{"formula": "gas-phase ion-pair formation e⁻ + PhOMe → OPh⁻ + CH3⁺ + e⁻", "case": "parent molecule: anisole", "xc": "B2GP-PLYP-D3(BJ)//ωB97X-D3(BJ)", "remark": "not checked against measurements", "thermochemical threshold energy at 0 K [eV]": 10.20}
{"formula": "gas-phase dissociative ionization e⁻ + SiF3(NHMe) → SiF3⁺ + NHMe + 2 e⁻", "xc": "PBE0-D3(BJ)//ωB97X-D3(BJ)", "remark": "not checked against measurements", "thermochemical threshold energy at 0 K [eV]": 13.83}
{"formula": "gas-phase dissociative ionization e⁻ + TiMe → Ti⁺ + CH3 + 2 e⁻", "xc": "CCSD(T)//ωB97X-D3(BJ)", "remark": "not checked against measurements", "thermochemical threshold energy at 0 K [eV]": 9.08}
{"formula": "the gas-phase dissociative ionization e⁻ + RhOCl → RhCl⁺ + O + 2 e⁻", "xc": "ωB97M-V//ωB97X-D3(BJ)", "remark": "not checked against measurements; unsure, as CCSD(T) disagrees", "thermochemical threshold energy at 0 K [eV]": 12.55}
{"formula": "dissociative electron attachment to gas-phase CaI2 yielding CaI⁻ + I", "xc": "CCSD(T)//ωB97X-D3(BJ)", "remark": "not checked against measurements", "thermochemical threshold energy at 0 K [eV]": 2.21}
{"formula": "electron-induced dipolar dissociation of gaseous MoFCl5 into Cl⁻ and MoFCl4⁺", "xc": "ωB97M-V//ωB97X-D3(BJ)", "remark": "not checked against measurements", "thermochemical threshold energy at 0 K [eV]": 6.94}
{"formula": "capture of a free electron by vapor-phase Ru(CO)(N2) with dissociation to Ru(N2)⁻ + CO", "xc": "PBE0-D3(BJ)//ωB97X-D3(BJ)", "remark": "not checked against measurements", "thermochemical threshold energy at 0 K [eV]": 1.47}
{"formula": "gas-phase dissociative electron attachment e⁻ + GaMe2(OH2) → GaMe2⁻ + H2O", "xc": "r²SCAN-D4//ωB97X-D3(BJ)", "remark": "not checked against measurements", "thermochemical threshold energy at 0 K [eV]": -0.55}